First-principles data

Substitutional Au on the Cu site (site 3 of 4) in Co₃Cu₄ (R3m, #160) (with 25% gold) was studied in PBEsol, where its lattice constant a equals 2.582 Å, its lattice constant c equals 43.79 Å, its mean distance from the doped site to its 12 nearest neighbours equals 2.675 Å and its change in volume per atom equals 10.26 %.
Within r²SCAN, CsTcCl₆ (R-3m, #166) is found to have a lattice constant a of 6.713 Å and a lattice constant c of 18.41 Å.
Within r2SCAN+D3(BJ), substitutional Pb on the Ga site (site 2 of 2) in ordered In₀.₅Ga₀.₅Se (Pmm2, #25) (1 out of 8) is found to have a lattice constant a of 3.937 Å, a lattice constant b of 16.59 Å, a lattice constant c of 6.780 Å, a mean distance from the doped site to its 4 nearest neighbours of 2.800 Å and a change in volume per atom of 1.721 %.
Substitutional Si on the N site in Sr₂H₃NO₆ (P-62m, #189) (with 25% silicon) was studied in r²SCAN, where its lattice constant a equals 6.609 Å, its lattice constant c equals 3.611 Å, its mean distance from the doped site to its 3 nearest neighbours equals 1.558 Å and its change in volume per atom equals 1.928 %.
MgZn3SeTe3 (Cm) was studied in r²SCAN, where its lattice constant a equals 15.93 Å, its lattice constant b equals 4.293 Å and its lattice constant c equals 7.447 Å.
Cd₃HgSe₂Te₂ (Amm2, #38) was studied in r²SCAN, where its lattice constant a equals 4.503 Å, its lattice constant b equals 9.003 Å and its lattice constant c equals 12.66 Å.
Within r²SCAN, Hf₂TiNbSi₈ (C222, #21) is found to have a lattice constant a of 4.931 Å, a lattice constant b of 8.451 Å and a lattice constant c of 8.708 Å.
PdAu₂Sn₄ (P-1, #2) was studied in PBEsol, where its lattice constant a equals 4.175 Å, its lattice constant b equals 6.761 Å, its lattice constant c equals 6.840 Å, its density equals 10.26 g/cm³, its mean distance to the nearest neighbour equals 2.717 Å and its mean distance from Sn to its 5 nearest neighbours equals 2.793 Å.
FrNaTe (P4/nmm, #129) was studied in HSE06, where its lattice constant a equals 5.365 Å, its lattice constant c equals 8.735 Å, its density equals 4.935 g/cm³, its mean distance to the nearest neighbour equals 3.458 Å and its mean distance from Na to its 4 nearest neighbours equals 3.182 Å.
Substitutional B on the Be site in BeCdGeO₄ (I-4, #82) (1 out of 5) was studied in r²SCAN, where its lattice constant a equals 4.852 Å, its lattice constant c equals 7.224 Å, its mean distance from the doped site to its 4 nearest neighbours equals 1.483 Å and its change in volume per atom equals 0.529 %.
Within r²SCAN, substitutional Ge on the Al site in AlVO₄ (F-43m, #216) (with 25% germanium) is found to have a lattice constant a of 7.977 Å, a mean distance from the doped site to its 4 nearest neighbours of 1.727 Å and a change in volume per atom of 1.042 %.
Substitutional In on the Zn site in La₄Ag₃Zn (P4/mmm, #123) (1 out of 4) was studied in r²SCAN, where its lattice constant a equals 3.817 Å, its lattice constant c equals 15.21 Å, its mean distance from the doped site to its 8 nearest neighbours equals 3.359 Å and its change in volume per atom equals 0.867 %.